Simulation summary

Calculations on CuNiO2 (space group Cmmm) (carriers: holes) with HSE06 with spin-orbit coupling where it matters, averaged at 300 K (remark: without spin-orbit coupling) yield a mean hole mass in HSE06 of 0.88 mₑ.
With HSE06 with spin-orbit coupling where it matters, averaged at 300 K, we obtain for tetragonal SrPbSe2 (space group I4_1/amd, No. 141) (carriers: both) a mean hole mass in HSE06 of 0.29 mₑ.
Calculations on Tl2(HF2)F (space group Immm) with HSE06 with spin-orbit coupling where it matters, averaged at 300 K, over all directions yield a mean hole mass in HSE06 of 1.58 mₑ.
Calculations on perrierite-type Sr4Ti5Si4O22 (space group C2/m, No. 12) with HSE06 with spin-orbit coupling where it matters, averaged at 300 K yield a mean hole mass in HSE06 of 6.36 mₑ.
With HSE06 with spin-orbit coupling where it matters, averaged at 300 K, we obtain for r-boron nitride (space group R3m, No. 160) a mean hole mass in HSE06 of 0.90 mₑ.
Calculations on rhombohedral Ag8SF6 (space group R-3, No. 148) with HSE06 with spin-orbit coupling where it matters, averaged at 300 K, over all directions yield a mean hole mass in HSE06 of 1.63 mₑ.
With HSE06 with spin-orbit coupling where it matters, averaged at 300 K, over all directions, we obtain for trigonal ordered Ge0.5Si0.5As (space group P3m1, No. 156) a mean hole mass in HSE06 of 0.24 mₑ.
Calculations on Ba3MgCd5As6 (space group I-4m2) (carriers: both) with HSE06 with spin-orbit coupling where it matters, averaged at 300 K, over all directions yield a mean hole mass in HSE06 of 0.20 mₑ.
Calculations on rhombohedral ScInSe2 (space group R-3m, No. 166) (carriers: both) with HSE06 with spin-orbit coupling where it matters, averaged at 300 K, over all directions yield a mean hole mass in HSE06 of 0.20 mₑ.
Calculations on hexagonal CsK2P (space group P6_3mc, No. 186) with HSE06 with spin-orbit coupling where it matters, averaged at 300 K yield a mean hole mass in HSE06 of 2.19 mₑ.
Calculations on rhombohedral WAs2Te2 (space group R3m, No. 160) with HSE06 with spin-orbit coupling where it matters, averaged at 300 K, over all directions yield a mean hole mass in HSE06 of 0.52 mₑ.
With HSE06 with spin-orbit coupling where it matters, averaged at 300 K, over all directions, we obtain for rhombohedral AlSi2P (space group R3m, No. 160) a mean hole mass in HSE06 of 0.67 mₑ.